DFT results

Formula  Symmetry  System  Functional  Remark  Specific surface energy [J m⁻²]
Ta5VMo4(101) surface  P4/mmm  9.4 Å thick layer  HSE06  doubtful: it includes the strain energy of another functional's geometry  3.28
Pd4NiAl5(110) surface  P4/mmm  8.5 Å thick layer  BEEF-vdW  doubtful: it includes the strain energy of another functional's geometry  1.31
Cd2HgSeTe2(010) surface  Cm  4.5 Å thick layer  HSE06  -  0.16
NiAg2Al4(100) surface  I4mm  7.1 Å thick layer  EAM (force field)  doubtful: the cells may differ in a second way, such as a distortion that only some of them made, so their differences needn't come from the stated change  1.29
Ga5PAs2Sb2(010) surface  Cm  8.2 Å thick layer  PBEsol  -  0.62
KNaZnO2  C2/c  (001) surface, 6.7 Å film  PET-OMat-S (machine-learned potential)  -  0.42
TaVW4(110) surface  P4/mmm  8.9 Å thick layer  BEEF-vdW  doubtful: it includes the strain energy of another functional's geometry  3.20
MgPdGa(100) surface  Pnma  11.6 Å thick layer  PBEsol  -  1.23
Ga3B2NP4  R3m  (11-20) surface, 3.4 Å film  r²SCAN  -  0.56
MgRh2Zn2(100) surface  P4/mbm  13.8 Å thick layer  r2SCAN+SOC  -  1.62
ordered Hf0.5Zr0.5Zn2(100) surface  Immm  6.4 Å thick layer  PET-OMAD-S (machine-learned potential)  -  1.70
In3Sn(100) surface  I4/mmm  4.7 Å thick layer  MACE-MPA-0 (machine-learned potential)  -  0.36
NbRuNiAl  I-4m2  (100) surface, 8.0 Å film  PET-OMat-S (machine-learned potential)  -  2.14
LaAuCu2  R3m  (11-20) surface, 6.4 Å film  r²SCAN  -  1.10
NbMn2(10-10) surface  P63/mmc  12.4 Å thick layer  r²SCAN  doubtful: it includes the strain energy of another functional's geometry  3.13
MgCoGa2(010) surface  P21/c  3.6 Å thick layer  r²SCAN  -  1.27
β-SrCN2  R-3m  (11-20) surface, 3.9 Å film  r2SCAN+rVV10  -  0.65
CrAu8Ag2  P-1  (001) surface, 7.6 Å film  SevenNet-0 (machine-learned potential)  not the ground state  0.90
RhPt(110) surface  P4/nmm  7.7 Å thick layer  HSE06  doubtful: it includes the strain energy of another functional's geometry  2.39
Au4GaSnSb2(100) surface  I4/mmm  11.2 Å thick layer  PET-MAD-S 1.6 (machine-learned potential)  -  0.34
SrRh2Sn2  I4/mmm  (100) surface, 6.6 Å film  PBEsol  -  1.24
La2YSc(11-20) surface  R3m  7.0 Å thick layer  BLYP  doubtful: it includes the strain energy of another functional's geometry  0.76
GeSiN2O  Cc  (010) surface, 5.6 Å film  LDA  doubtful: it includes the strain energy of another functional's geometry  2.07
CaAu2GaAl(100) surface  I-4m2  6.2 Å thick layer  PBEsol  -  1.07